Computed values

According to r²SCAN, SrLa3Al4O12 (310) (Im-3m) has a surface energy per unit area of 1.4 J/m2.

At the r²SCAN level, V_O^× in BaSrHfNbO6 (F-43m) (O-rich regime) shows a defect formation enthalpy ΔH_f of 6.7 eV.

According to r²SCAN+U+rVV10, SrNi4O8 (R-3m) has a modulus of rigidity (G) of 54 GPa and a modulus of elasticity of 137 GPa.

At the r²SCAN+rVV10 level, AgRhS2 (P63/mmc) shows a calculated density of 5.99 g/cm³, an energy relative to competing phases of -4 meV/atom and a cohesive energy per atom of 4.24 eV per atom.

At the r²SCAN level, RhMo2O6 (P42/mnm) shows a maximum on-site magnetic moment of 0.25 Bohr magnetons, a spontaneous magnetization of 0.00 T, an absolute value of the spin polarization at E_F of 0.00 % and a magnetic energy difference ΔE = E_other − E_FM (lowest-energy other order) of -6 meV per magnetic atom.

At the DFT-LDA level, Zr3Ir4Si4 (Immm) shows a calculated density of 11.39 g/cm³, an energy relative to competing phases of 47 meV/atom and an electronic density of states at the Fermi level N(E_F) of 0.49 per eV per atom.

According to HSE, Ga3Te2S (Cmcm) has a computed direct gap E_g^dir of 1.76 eV and a computed fundamental gap including spin–orbit effects of 1.32 eV.

At the SCAN level, ordered MgSe0.5S0.5 (Pnma) shows a volume of 24 Å³/atom.